Calculated properties

According to HSE06, the (110) surface of ScAgZnAl [F-43m] (6.8 Å film) has a calculated Eg of 0.00 eV.
According to r2SCAN+SOC, the (11-20) surface of Ba2Pt6GeAs [R-3m] (10.0 Å film) has a work function φ of 4.24 eV.
At the BEEF-vdW level, V_Ge⁰ (next to 4 Si) in SnSi₂Ge₃ [#186] (36-atom cell) (remark: doubtful) shows a total magnetization of the cell of 0.250 Bohr magnetons and a maximum local spin moment of 0.057 Bohr magnetons.
At the PBEsol level, a (11-20)-oriented VTi₃C₃N surface [#160] (7.5 Å film) shows a γ_surf of 3.56 J m⁻².